DFT results

Ga4N2PAs [Cm], neutral N-on-P antisite, 32-atom cell, from the pure elements by DFT (LDA) (remark: doubtful: it includes the strain energy of another functional's geometry) -> defect formation enthalpy ΔH$_f$ -0.31 eV
AsSb$_3$P$_2$ [Cm] by rev-vdW-DF2 -> volume 26.2 Å^3/atom
ordered Ca$_2$Cu$_3$Al$_{0.5}$In$_{0.5}$Sn$_4$ [I$\bar{4}$2m] by SG4 -> volume 21.6 Å^3/atom
TiSn$_2$PtS$_8$ [P$\bar{3}$m1], Sn-site Bi, sublattice concentration 1/6 by LAK -> theoretical largest energy gap near the Fermi level 0.310 eV, theoretical HOMO-LUMO energy gap ΔE$_{HL}$ 0.000 eV
HfZrTiN$_2$ [Cm] by DFT (r2SCAN) -> theoretical bandgap energy 0.00 eV
(010)-oriented WRuCu$_2$Al$_6$ surface [Amm2], 8.5 Å thick film by DFT-PBEsol -> work function Φ 4.52 eV
Cu$_5$Pt$_3$Ni$_6$ [Cm] by PET-OMat-S (machine-learned potential) -> Hill-averaged shear modulus G$_H$ 67.70 GPa, polycrystalline Young's modulus (Hill) 181.0 GPa, highest phonon frequency at q = 0 for the cell used in the calculation 272.1 1/cm, ν$_{VRH}$ 0.337, isotropic aggregate V$_P$ 4.772 km s⁻¹, transverse acoustic velocity v$_T$ in polycrystalline form 2.365 km s⁻¹
Fe$_2$Pt$_4$Ni$_3$ [C2/m] by PET-OMat-S (machine-learned potential) -> formation energy -0.18 eV/atom
Zr$_2$Co$_2$Al [P4/mbm], neutral antisite Co on the Al sublattice, pure-element reservoirs, 30-atom supercell by DFT (r2SCAN) -> defect formation enthalpy ΔH$_f$ 0.56 eV
ordered GaTe$_{0.375}$Se$_{0.625}$ [Pm], neutral Cu interstitial, pure-element reservoirs, 32-atom supercell by rVV10 (remark: doubtful) -> defect formation enthalpy ΔH$_f$ 1.40 eV
PbGe$_5$Se$_6$ [P$\bar{6}$2m] by DFT-PBEsol (remark: doubtful: the cell and its end members may not have kept one structure) -> PbSe–GeSe mixing energy (P63/mmc endmembers as reference) 14.72 meV atom⁻¹
(11$\bar{2}$0)-oriented Si$_4$C surface [R$\bar{3}$m], 7.0 Å thick film by DFT-PBEsol -> theoretical bandgap energy 0.00 eV; vs experimental value: Si0.8C0.2 (alloy, amorphous): band gap 2.0 eV (film, plasma-deposited from SiH4 and C2H4)